Computed values

CsLiCu2Br4 in I222 (+0.5% uniaxial strain along [100]) was studied in r²SCAN, where its volume equals 32.3 Å³/atom.